Within DFT-r2SCAN, triclinic Ba4Sn2SeS7 (P1) is found to have a theoretical band gap of 2.6 eV.

Within DFT-HSE06, Y3Zn2CdIn6 (C2/m) is found to have a theoretical band gap of 0.0 eV.

cubic Sr2AlNbO6 (Fm-3m) (-1% biaxial strain in the (110) plane) was studied in DD-r²SCANH, where its theoretical band gap equals 5.5 eV.

Within r²SCAN+D3(BJ), tetragonal ordered Ta0.5Nb1.5Se (P4mm) (-3% biaxial strain in the (001) plane) is found to have a theoretical band gap of 0.0 eV.

cubic CaLaPdZn (F-43m) (on the lattice of CaLaPdAu) was studied in DFT-r2SCAN, where its theoretical band gap equals 0.0 eV.

tetragonal CaInGaTe4 (I-4) was studied in DFT-PBEsol, where its theoretical band gap equals 0.7 eV.

Within DFT-HSE06, rhombohedral ordered CaS0.5Se0.5 (R-3m) is found to have a theoretical band gap of 3.1 eV.

Within DFT-PBEsol, tetragonal RbNaCdS2 (I-4m2) is found to have a theoretical band gap of 1.5 eV.

tetragonal BaIn4GeSi2 (P4/mmm) was studied in SG4, where its theoretical band gap equals 0.0 eV.

trigonal NbWSe3Te (P3m1) was studied in r²SCAN+D3(BJ), where its theoretical band gap equals 0.0 eV.

orthorhombic V2MoO8 (Cmm2) (-1% biaxial strain in the (001) plane) was studied in HSE12, where its theoretical band gap equals 2.8 eV.

ZrSiC2 (P63mc) (-2.25% biaxial strain in the (0001) plane) was studied in DFT-HSE06, where its theoretical band gap equals 1.4 eV.